Simulation summary

Task: estimate the r2SCAN result for Zr2Pt2AlSb [I-42d].
Answer: principal EFG component V_zz at the Zr site -4.17 ×10²¹ V/m², Zr quadrupolar asymmetry parameter η_Q 0.93, absolute value of eQV_zz/h at the zirconium nucleus 17.8 MHz, highest zero-field quadrupole resonance frequency of the Zr nuclei 4.76 MHz, principal EFG component V_zz at the Al site -0.093 ×10²¹ V/m² and Al quadrupolar asymmetry parameter η_Q 0.00

Q: What does r2SCAN give for BaIn2Sn2 [I4/mmm]?
A: The cell volume per atom is 31.4 Å3/atom.

Q: What does r2SCAN give for MoPt9Cu2 [P4/mmm]?
A: The ΔE_f is -0.19 eV/atom.

Task: estimate the r2SCAN+U+rVV10 result for Cs3Cr2SnCl9 [C2].
Answer: cell volume per atom 28.4 Å3/atom

Q: What does r2SCAN give for La2MgZn3Ga4 [P-4m2]?
A: The lanthanum 5d density of states at the Fermi energy per eV per lanthanum atom is 0.53, the lanthanum 4f density of states at the Fermi energy per eV per lanthanum atom is 0.079, the zinc 3d density of states at the Fermi energy per eV per zinc atom is 0.014, the gallium 4s density of states at the Fermi energy per eV per gallium atom is 0.030 and the gallium 4p density of states at the Fermi energy per eV per gallium atom is 0.35.

Task: estimate the r2SCAN result for ZnSn(SO4)3 [R3c].
Answer: ΔE_f -1.50 eV/atom

Task: estimate the r2SCAN+U shifted to the HSE06 gap result for majindeite (Mg2Mo3O8).
Answer: n_∞ 2.52, electronic dielectric constant 6.35, refractive index at 589 nm 2.70, long-wavelength birefringence 0.550, birefringence at 589 nm 0.713 and Abbe's number 9.2

Task: estimate the r2SCAN result for CsTiON [Pca21].
Answer: effective hole mass parallel to a 1.7 m_e and c-axis hole effective mass 16 m_e

Task: estimate the r2SCAN result for Ti5Bi2As2 [Cmce].
Answer: absolute value of eQV_zz/h at the arsenic nucleus 12.8 MHz and highest zero-field quadrupole resonance frequency of the As nuclei 6.58 MHz

Task: estimate the r2SCAN+U+rVV10 result for AgFeBrCl3 [P1].
Answer: average Bader volume per Ag atom 23.2 Å3, average Bader volume per Fe atom 11.5 Å3, average Bader volume per Br atom 36.1 Å3 and average Bader volume per Cl atom 31.4 Å3

Q: What does r2SCAN give for Nd2Fe15Co2 [R-3m]?
A: The DOS(E_F) is 0.64 per eV per atom.

Task: estimate the r2SCAN result for Sr5MgGa4 [P4/mmm].
Answer: ΔE_f -0.33 eV/atom

Q: What does r2SCAN give for SrLa2Rh4As4 [Pmmm]?
A: The modulus of rigidity is 47.4 GPa, the Young's modulus E is 123 GPa, the ν is 0.30, the ρ is 7.93 g/cm3, the bulk modulus B is 101 GPa and the universal elastic anisotropy index is 0.21.

Q: What does r2SCAN+rVV10 shifted to the HSE06 gap give for RaLa2Br8 [C2/m]?
A: The n at 589 nm along the indicatrix axis 42° from the crystallographic c axis is 2.00, the refractive index at 589 nm in a direction 28° from the a axis is 2.06 and the index of refraction along b at a wavelength of 589 nm is 2.06.

Q: What does r2SCAN+rVV10 give for Ra2TeF2 [I4/mmm]?
A: The ΔE_f is -3.29 eV/atom.

Task: estimate the r2SCAN result for CsHgAlF6 [Imma].
Answer: B/G 2.03, longitudinal wave velocity 3.58 km/s, transverse speed of sound 1.95 km/s, Debye sound velocity v_D 2.18 km/s, Debye temperature 257 K and minimum lattice thermal conductivity 0.66 W m⁻¹ K⁻¹